Task: estimate the r2SCAN result for Hf₅C₄N (space group Immm) (remark: 99% if the elements aren't told apart).
Answer: Wulff area ratio A_{hkl}/A_total for the dominant form 66 %

Q: What does r2SCAN give for Ti₂Ta₃Mo₄ (space group I4/mmm) (remark: 59% if the elements aren't told apart)?
A: The Wulff area ratio A_{hkl}/A_total for the dominant form is 37.4 %.

Task: estimate the r2SCAN result for Zr₂NiP (space group P2₁/m) (remark: 66% if the elements aren't told apart).
Answer: Wulff area ratio A_{hkl}/A_total for the dominant form 35.9 %

Task: estimate the r2SCAN result for Mn₅FeCo₆ (space group Cmmm) (remark: 31% if the elements aren't told apart).
Answer: Wulff area ratio A_{hkl}/A_total for the dominant form 18 %

Task: estimate the r2SCAN result for Sc₂CuGa₃ (space group Pmm2) (remark: 71% if the elements aren't told apart).
Answer: Wulff area ratio A_{hkl}/A_total for the dominant form 47 %

Task: estimate the r2SCAN result for Sc3AsS2 (space group Immm) (remark: 100% if the elements aren't told apart).
Answer: Wulff area ratio A_{hkl}/A_total for the dominant form 67 %

Task: estimate the r2SCAN result for FeCoB (space group Fmmm) (remark: 70% if the elements aren't told apart).
Answer: Wulff area ratio A_{hkl}/A_total for the dominant form 37 %

Q: What does r2SCAN+rVV10 give for Sc5Bi4Se (space group I4/mmm) (remark: 100% if the elements aren't told apart)?
A: The Wulff area ratio A_{hkl}/A_total for the dominant form is 67 %.